Within PBEsol+D3(BJ), SbGaO2Se (space group P4mm, #99) is found to have a harmonic average of the effective mass of holes over crystal directions of 0.609 m₀.
PbS2 (space group P6_3mc, #186) was studied in MVS, where its harmonic average of the effective mass of holes over crystal directions equals 0.850 m₀.